Task: estimate the r2SCAN+rVV10 result for monoclinic C4H8N2O (P2_1/c, no. 14).
Answer: electron band mass 3.00 m_e

Q: What does r2SCAN+rVV10 give for C2H8N2S2Zn2 (Pbca)?
A: The electron band mass is 0.44 m_e.

Q: What does r2SCAN meta-GGA give for cubic Lu3Au3Sb4 (I-43d, no. 220)?
A: The electron band mass is 0.26 m_e.

Task: estimate the r2SCAN meta-GGA result for orthorhombic BiMg2O2(AsO4) (Cmcm, no. 63).
Answer: electron band mass 0.88 m_e